the gas-phase reaction Nb(OMe)5 + NH3 → Nb(NH2)(OMe)4 + MeOH by transition-state theory on ωB97M-V//PBE0-D3(BJ) (remark: not checked against measurements; the saddle lies below the separated products; the barrier from the reactants' complex may be much higher) -> lg(k′/s⁻¹) at 200 °C and 100 Pa coreactant partial pressure, pseudo-first-order -0.1, lg(k′/s⁻¹) at 300 °C and 100 Pa coreactant partial pressure, pseudo-first-order 0.2, lg(k′/s⁻¹) at 400 °C and 100 Pa coreactant partial pressure, pseudo-first-order 0.5
gas-phase reaction As(OMe)3 + NH3 → As(NH2)(OMe)2 + MeOH by transition-state theory on PBE0-D3(BJ) (remark: not checked against measurements; the barrier from the reactants' complex may be much higher) -> lg(k′/s⁻¹) at 200 °C and 100 Pa coreactant partial pressure, pseudo-first-order -11.3, lg(k′/s⁻¹) at 300 °C and 100 Pa coreactant partial pressure, pseudo-first-order -9.0, lg(k′/s⁻¹) at 400 °C and 100 Pa coreactant partial pressure, pseudo-first-order -7.3
gas-phase reaction Si3H8 + HF → SiH2(SiH3)F + SiH4 by transition-state theory on ωB97M-V//PBE0-D3(BJ) (remark: not checked against measurements; the barrier from the reactants' complex may be much higher) -> lg(k′/s⁻¹) at 200 °C and 100 Pa coreactant partial pressure, pseudo-first-order -13.0, lg(k′/s⁻¹) at 300 °C and 100 Pa coreactant partial pressure, pseudo-first-order -10.2, lg(k′/s⁻¹) at 400 °C and 100 Pa coreactant partial pressure, pseudo-first-order -8.2
gas-phase reaction LaCp3 + H2O → LaCp2(OH) + CpH by transition-state theory on ωB97M(2)//PBE0-D3(BJ) (remark: not checked against measurements; the saddle lies below the separated products; the barrier from the reactants' complex may be much higher) -> lg(k′/s⁻¹) at 200 °C and 100 Pa coreactant partial pressure, pseudo-first-order -1.1, lg(k′/s⁻¹) at 300 °C and 100 Pa coreactant partial pressure, pseudo-first-order -0.3, lg(k′/s⁻¹) at 400 °C and 100 Pa coreactant partial pressure, pseudo-first-order 0.2
gas-phase reaction Nb(NMe2)5 + HF → NbF(NMe2)4 + HNMe2 by transition-state theory on PBE0-D3(BJ) (remark: not checked against measurements; the reactants first form a complex; the barrier from the reactants' complex may be much higher) -> lg(k′/s⁻¹) at 400 °C and 100 Pa coreactant partial pressure, pseudo-first-order 6.4
gas-phase reaction TiCp2Cl2 + H2O → TiCp2Cl(OH) + HCl by transition-state theory on PBE0-D3(BJ) (remark: not checked against measurements; the barrier from the reactants' complex may be much higher) -> lg(k′/s⁻¹) at 200 °C and 100 Pa coreactant partial pressure, pseudo-first-order -8.1, lg(k′/s⁻¹) at 300 °C and 100 Pa coreactant partial pressure, pseudo-first-order -6.3, lg(k′/s⁻¹) at 400 °C and 100 Pa coreactant partial pressure, pseudo-first-order -5.1